Calculations on a neutral vacancy on the tin sublattice (site 2 of 2) in N$_{8}$Si$_{3}$Sn$_{3}$ (C2) (cell size N$_{atoms}$ = 28) with GGA-PBEsol yield a cell spin magnetic moment of 4.001 μ_B and a maximum spin magnetic moment on a single atom of 0.496 μ_B.